Simulation summary

## InGaAl2P4 [P-42m], Pb substituting for In, 1 in 4
r2SCAN results
total spin moment per cell: 0.926 Bohr magnetons
max. atomic spin moment ms: 0.091 Bohr magnetons

## aluminum chloride, Cd-on-Al substitution (CdAl) in a sheet, 1/8 substitution
r2SCAN results
total spin moment per cell: 1 Bohr magnetons
max. atomic spin moment ms: 0.088 Bohr magnetons

## SnGe₂SiO₈ [#35], neutral Ge vacancy defect (VGe) (site 1 of 2), simulation box of 24 atoms
PW91 results
total spin moment per cell: 3.915 Bohr magnetons
max. atomic spin moment ms: 0.424 Bohr magnetons

## CdZnIn₄O₈ [#216], neutral Zn-on-In antisite defect (ZnIn), simulation box of 28 atoms
PBE+D3(BJ) results
total spin moment per cell: 1 Bohr magnetons
max. atomic spin moment ms: 0.159 Bohr magnetons

## zinc germanium phosphide [#115], neutral Zn vacancy defect (VZn), simulation box of 32 atoms
r2SCAN results
remark: doubtful: the moment doesn't fit the electron count, so bands are partly filled on this k-mesh
total spin moment per cell: 0.883 Bohr magnetons
max. atomic spin moment ms: 0.091 Bohr magnetons

## GeSi₃O₈ [#65], Ag-on-Si substitution (AgSi) (site 1 of 2), 1/6 substitution
PBEsol results
remark: doubtful
total spin moment per cell: 0.500 Bohr magnetons
max. atomic spin moment ms: 0.180 Bohr magnetons

## Ga₂AlP₃ [#156], neutral P vacancy defect (VP) (site 4 of 6), simulation box of 36 atoms
PBE+D4 results
remark: doubtful
total spin moment per cell: 0.250 Bohr magnetons
max. atomic spin moment ms: 0.063 Bohr magnetons

## rutile SnO2 [P42/mnm], N substituting for O, 1 in 16
PBEsol results
total spin moment per cell: 1 Bohr magnetons
max. atomic spin moment ms: 0.577 Bohr magnetons